the PtSeTe/tin monosulfide vdW heterojunction was studied in r2SCAN+rVV10, where its interfacial dipole equals 0.071 eV. a film of cubic carbon(111) on trigonal CaCd$_{2}$As$_{2}$(0001) was studied in r2SCAN+rVV10, where its interfacial dipole equals 2.08 eV. Bi$_{2}$NiOsO$_{8}$ in P-1 was studied in r2SCAN+U, where its electric field gradient V$_{zz}$ at Os equals 16.7 ×10²¹ V/m², its asymmetry parameter of the electric field gradient at Os equals 0.44, its unsigned quadrupole coupling constant (QCC) of Os equals 347 MHz and its position of the highest-frequency peak in the osmium NQR spectrum equals 179 MHz. Within r2SCAN with HSE06 band edges, a W atom occupying a Sb lattice site (W$_{\mathrm{Sb}}$) in hexagonal perovskite Ba$_{3}$MgSb$_{2}$O$_{9}$ is found to have an E(+/0) - E$_{VBM}$ of 4.09 eV, an E$_{CBM}$ - E(+/0) of 0.72 eV and an E$_{CBM}$ - E(0/-) of 0.50 eV. Within r²SCAN, ScAu$_{6}$Si$_{2}$ in P4/mmm is found to have an electric field gradient V$_{zz}$ at Si of -0.73 ×10²¹ V/m². Rb3AuTe2 in R-3c, No. 167 was studied in r2SCAN+rVV10, where its unsigned quadrupole coupling constant (QCC) of Au equals 671 MHz and its position of the highest-frequency peak in the gold NQR spectrum equals 335 MHz. TlAgHg$_{2}$Cl$_{8}$ in P-1 was studied in r2SCAN+rVV10, where its unsigned quadrupole coupling constant (QCC) of Hg equals 390 MHz and its position of the highest-frequency peak in the mercury NQR spectrum equals 196 MHz. BaPtGe$_{2}$ in Cmcm was studied in r²SCAN, where its electric field gradient V$_{zz}$ at Pt equals 13.6 ×10²¹ V/m² and its asymmetry parameter of the electric field gradient at Pt equals 0.66. Within r2SCAN + SOC, LaTeCl in P4/nmm (remark: The undoped crystal's own electrons and holes change the coefficient by 10 μV/K or more up to 10¹⁹ per cm³ at 900 K, and the second set's often at heavier doping and lower temperature too. Those values hang on the gap, and on giving electrons and holes the same relaxation time. r2SCAN usually makes a gap too narrow. HSE06 gives these bands a gap of 0.89 eV) is found to have an intrinsic Seebeck coefficient at 300 K with DOS scattering of -744 μV K⁻¹. CaYMg$_{2}$Au$_{4}$ in P4/mmm was studied in r²SCAN, where its electric field gradient V$_{zz}$ at Au equals -2.01 ×10²¹ V/m², its asymmetry parameter of the electric field gradient at Au equals 0.84, its unsigned quadrupole coupling constant (QCC) of Au equals 26.6 MHz and its position of the highest-frequency peak in the gold NQR spectrum equals 14.8 MHz. Within r²SCAN, the 193Ir Mössbauer spectrum of BaRhIrAs$_{2}$ in I-4m2 is found to have a QS(Ir) of 0.31 mm/s, an electric field gradient V$_{zz}$ at Ir of 2.01 ×10²¹ V/m² and an asymmetry parameter of the electric field gradient at Ir of 0.00. Within r²SCAN, the 189Os Mössbauer spectrum of SrOs$_{2}$F$_{11}$ in I4/mcm is found to have an electric quadrupole interaction parameter eQV_zz for osmium of -12.62 mm/s, an electric field gradient V$_{zz}$ at Os of -17.7 ×10²¹ V/m² and an asymmetry parameter of the electric field gradient at Os of 0.96. Within r²SCAN, SrIrGa4 in Cmcm is found to have an electric field gradient V$_{zz}$ at Ir of 8.75 ×10²¹ V/m² and an asymmetry parameter of the electric field gradient at Ir of 0.46. Within r2SCAN with HSE06 band edges, a Fe atom occupying a Nb lattice site (Fe$_{\mathrm{Nb}}$) in Ba$_{4}$Nb$_{2}$TeO$_{12}$ in R3m (Wyckoff 3a (0, 0, 0.29), at the chemical potential limit that most favors the defect) is found to have a defect formation energy ΔH$_{D}$,q (q = 0, E$_{F}$ = E$_{V}$) of 2.09 eV, a defect formation energy ΔH$_{D}$,q (q = -1, E$_{F}$ = E$_{V}$) of 3.56 eV, a defect formation energy ΔH$_{D}$,q (q = -2, E$_{F}$ = E$_{V}$) of 5.07 eV, a defect formation energy ΔH$_{D}$,q (q = -3, E$_{F}$ = E$_{V}$) of 8.58 eV and a defect formation energy ΔH$_{D}$,q (q = -4, E$_{F}$ = E$_{V}$) of 11.30 eV. LaCeH$_{2}$S$_{2}$ in P-6m2 was studied in HSE, where its calculated band gap equals 2.45 eV. Fe2Pd3Pt in Cmmm was studied in r²SCAN, where its electric field gradient V$_{zz}$ at Pt equals -3.67 ×10²¹ V/m² and its asymmetry parameter of the electric field gradient at Pt equals 0.26. Interstitial Ti (Ti$_{\mathrm{i}}$) in rutile TiO$_{2}$ was studied in r2SCAN with HSE06 band edges (remark: further charges may be stable), where its luminescence peak if a centre of charge +3 captures a hole radiatively equals 2.25 eV. Within r²SCAN, the 193Ir Mössbauer spectrum of IrAuSn2 in P-3m1 is found to have a QS(Ir) of -1.45 mm/s, an electric field gradient V$_{zz}$ at Ir of -9.39 ×10²¹ V/m² and an asymmetry parameter of the electric field gradient at Ir of 0.00. Rb$_{2}$NpPuSe$_{4}$ in P2/m was studied in r2SCAN+rVV10 shifted to the HSE06 gap, where its direct absorption coefficient at 589 nm equals 13 per μm. Within r²SCAN, Cd2ZnS3 in Imm2 is found to have a F$_{vib}$ including zero-point energy at 200 K of 9 meV per atom. Within HSE, a missing Ga atom (v$_{\mathrm{Ga}}$) in Ga$_{7}$AlP$_{8}$ in F-43m (4a site at (0, 0, 0)) is found to have an E(3+/+) - E$_{VBM}$ of 0.63 eV and an E$_{CBM}$ - E(3+/+) of 1.64 eV. the cubic lead sulfide (110)/cubic lanthanum oxide (110) heterojunction was studied in r2SCAN+rVV10 with HSE06 band edges (remark: this method missed its lab check), where its electron barrier from the substrate into the film equals -2.31 eV. Hf2Au6In in C2/m was studied in r²SCAN, where its asymmetry parameter of the electric field gradient at Hf equals 0.65. HgGa$_{2}$Se$_{2}$ in R-3m was studied in r2SCAN + SOC, where its intrinsic carrier concentration at 600 K equals 6.5e+13 cm^-3. Within HSE, a Cr atom occupying an Al site (Cr$_{\mathrm{Al}}$) in Al$_{0.25}$Hf$_{0.125}$O$_{0.625}$ glass (remark: this method missed its lab check; a learned potential made the glass) is found to have a σ of the vertical level E − E$_{V}$ over sites, q = +3 → +2 of 0.28 eV. Within r²SCAN, Zr6CoAl2 in P-62m is found to have a T$_{Curie}$ of 18 K and a spin wave (SW) bandwidth W$_{SW}$ of 55 meV. The 193Ir Mössbauer spectrum of Zr$_{4}$IrSi in P4/mcc was studied in r²SCAN, where its QS(Ir) equals -4.52 mm/s, its electric field gradient V$_{zz}$ at Ir equals -29.3 ×10²¹ V/m² and its asymmetry parameter of the electric field gradient at Ir equals 0.00. Mg on Pr's site in NaPrO2 in I41/amd (in the growth that favours it most) was studied in r2SCAN with HSE06 band edges, where its formation energy with the Fermi level at midgap equals 0.69 eV. VNi$_{4}$Pd$_{3}$ in I4/mmm was studied in r2SCAN + SOC, where its magnetocrystalline anisotropy constant equals 0.19 MJ/m³ and its magnetocrystalline anisotropy (MCA) equals 0.12 meV per magnetic atom. An O atom occupying a Sb lattice site (O$_{\mathrm{Sb}}$) in half-Heusler ScNiSb was studied in HSE, where its E(0/-) - E$_{VBM}$ equals 0.19 eV and its E$_{CBM}$ - E(0/-) equals 0.20 eV. Within GW (G0W0 from r2SCAN), Cs2AgInCl6 double perovskite in Fm-3m is found to have a calculated band gap of 3.36 eV. Li$_{2}$IrO$_{3}$ in P-1 was studied in r²SCAN, where its ΔH$_{f}$ equals -1.56 eV/atom.